formula & case & functional & conduction band minimum below the vacuum level [eV] \\
\hline
AlTe & sheet & PBE0@PBE & 2.75 \\